DFT results

Within AM05, cubic perovskite cesium germanium bromide is found to have an electron effective mass of 0.10 m_e.
Within r2SCAN, niobium pentoxide (Pbam) (-0.5% strain applied along the [010] axis) (remark: doubtful) is found to have an electron effective mass of 1.06 m_e. Measurements on Nb2O5 (α) find an electron mass of 4 m_e (oxygen-deficient, n-type, Seebeck effect).
Within PBEsol, TiSiC<sub>2</sub> (P6<sub>3</sub>mc) (+3% (0001) biaxial strain, out-of-plane dimension fixed) is found to have an electron effective mass of 0.42 m_e.
AuScCl<sub>4</sub> (C2/m) was studied in PBE+D3(BJ) (remark: doubtful), where its electron effective mass equals 1.27 m_e.
tetragonal barium peroxide (+1.5% strain applied along the [110] axis) was studied in r2SCAN, where its electron effective mass equals 0.57 m_e.
LiC (Immm) (-1% biaxial strain in the (001) plane) was studied in PBE, where its electron effective mass equals 0.59 m_e.
Within PBEsol, Li2PNO2 (Cmc21) (+1% biaxial strain in the (010) plane) is found to have an electron effective mass of 0.58 m_e.
YScGa<sub>2</sub>O<sub>6</sub> (P-3m1) was studied in r2SCAN, where its electron effective mass equals 0.37 m_e.